MnP-type platinum monogermanide (100) surface (Pnma, no. 62), slab thickness = 11.5 Å by DFT (r2SCAN) => mean nearest-neighbour distance 2.476 Å, slab thickness d between the centres of the outermost atoms 10.73 Å, shortest interatomic contact 2.435 Å